| formula | theory | d(B-C) to the leaving ligand in the reactant [Å] | total Wiberg-Mayer bond order to the dissociating ligand | reciprocal of the compliance constant of the bond that breaks [N/m] | Bader fragment charge of the leaving ligand before dissociation [e] | vertical electronic dissociation energy (unrelaxed fragments) [kJ mol⁻¹] |
|---|---|---|---|---|---|---|
| gas-phase reaction BMe2(OtBu) → BMe(OtBu) + Me | PBE0-D3(BJ) | 1.580 | 0.99 | 348 | -0.67 | 473 |
| gas-phase reaction BMe2(NEtMe) → BMe(NEtMe) + Me | PBE0-D3(BJ) | 1.586 | 0.99 | 351 | -0.67 | 480 |